DFT results

Within r2SCAN, Si$_3$Ge (P-4m2) doped with indium to 7.5×10²⁰ cm⁻³ (2.08% of the silicon sites) (ordered alloy, periodic array of neutral dopants, site beside 2 Si and 2 Ge, at the undoped r2SCAN lattice, site symmetry mm2, no spin-orbit coupling) (remark: not checked against measurements; another form is close in energy, and other methods may prefer it) is found to have a dopant scattering potential for holes (rms matrix element times cell volume, between states 0.57 Å⁻¹ apart and 0.32 eV from the band edge) of 140 eV Å³.

Within LAK on r²SCAN geometries, Si (Fd-3m) doped with 0.463 at.% substitutional Ga (2.3×10²⁰ cm⁻³) (periodically repeated neutral dopants, lattice constants fixed at the undoped r2SCAN values, no SOC) (remark: not checked against measurements) is found to have a dopant scattering potential for holes (rms matrix element times cell volume, between states 0.39 Å⁻¹ apart and 0.12 eV from the band edge) of 130 eV Å³.

Within HSE06 on r²SCAN geometries, Mg-doped InAs (F-43m, 5.6×10²⁰ cm⁻³, 3.12% of In sites substituted) (periodic dopant array, charge state q = 0, cell fixed to the undoped r2SCAN+rVV10 lattice, no SOC) (remark: not checked against measurements) is found to have a dopant scattering potential for holes (rms matrix element times cell volume, between states 0.52 Å⁻¹ apart and 0.24 eV from the band edge) of 15 eV Å³.

Si$_3$Ge (P-4m2) containing 1.5×10²¹ B atoms/cm³ in place of 12.5% of the Ge atoms (ordered alloy, periodically repeated neutral dopants, lattice constants fixed at the undoped r2SCAN values, no SOC) was studied in TASK on r²SCAN geometries (remark: not checked against measurements), where its dopant scattering potential for holes (rms matrix element times cell volume, between states 0.81 Å⁻¹ apart and 0.34 eV from the band edge) equals 24 eV Å³.

Within r²SCAN on r²SCAN+rVV10 geometries, niobium-doped 2H-MoTe$_2$ (P63/mmc) at a doping level of 4.1×10²⁰ atoms/cm³ (3.12% Mo-site substitution) (ordered uncharged dopants in a bulk layered crystal, r2SCAN+rVV10-optimized lattice of the undoped material, spin-orbit effects ignored) (remark: not checked against measurements) is found to have a dopant scattering potential for holes (rms matrix element times cell volume, between states 0.89 Å⁻¹ apart and 0.13 eV from the band edge) of 35 eV Å³.

Ge (Fd-3m) with Tl on 3.12% of the Ge sites (1.4×10²¹ cm⁻³) (periodic array of neutral dopants, at the undoped r2SCAN lattice, no spin-orbit coupling, conduction band edge taken at L) was studied in TASK on r²SCAN geometries (remark: not checked against measurements), where its dopant scattering potential for holes (rms matrix element times cell volume, between states 0.78 Å⁻¹ apart and 0.40 eV from the band edge) equals 160 eV Å³.

Ga-doped SiGe (F-43m, 2.2×10²⁰ cm⁻³, 0.926% of Ge sites substituted) (ordered alloy, periodically repeated neutral dopants, lattice constants fixed at the undoped r2SCAN values, no SOC) was studied in TASK on r²SCAN geometries (remark: not checked against measurements), where its dopant scattering potential for holes (rms matrix element times cell volume, between states 0.38 Å⁻¹ apart and 0.14 eV from the band edge) equals 98 eV Å³.

Mg-doped InP (F-43m, 6.25% of In sites substituted, 1.2×10²¹ cm⁻³) (periodic dopant array, charge state q = 0, cell fixed to the undoped r2SCAN+rVV10 lattice, no SOC) was studied in TASK on r²SCAN geometries (remark: not checked against measurements), where its dopant scattering potential for holes (rms matrix element times cell volume, between states 0.76 Å⁻¹ apart and 0.25 eV from the band edge) equals 24 eV Å³.